Calculated properties

r²SCAN+rVV10 gives the band of the Si-O stretch of OH bonded to Hf and Si (one mode per cell) at the reacting site after the step Hf-O-H* + ZrCl4 → Hf-O-ZrCl3* + HCl (earlier: HfCl4 binds at O-H and loses Cl as HCl, then H2O replaces the grafted group's Cl with OH, releasing HCl (three times)) on hydroxylated α-cristobalite SiO<sub>2</sub>(101) (single silanols, 4.9 OH/nm²) (cell area 1.6 nm²) (remark: the product may have lower forms) a mean bond length ⟨r⟩ of the stretching bonds of 1.686 Å and a longitudinal interatomic force constant (Cartesian IFC) of the bond of 17.3 eV/Å².
r²SCAN+rVV10 predicts that the band of the antisymmetric N-H stretch of weakly hydrogen-bonded NH2 bonded to Si (5 modes per cell) at the reacting site before the step N-MoF5* + N2H4 → N-MoF4(NHNH2)* + HF (earlier: MoF6 binds at N-H and loses F as HF; one surface proton had also moved) on β-Si<sub>3</sub>N<sub>4</sub>(0001) functionalized with NH<sub>2</sub> at 6.0/nm² and NH at 6.0/nm² (cell area 1.5 nm²) has a mean bond length ⟨r⟩ of the stretching bonds of 1.010 Å, a longitudinal interatomic force constant (Cartesian IFC) of the bond of 42.2 eV/Å² and a d<sub>HB</sub>(H···F/N) of 2.38 Å.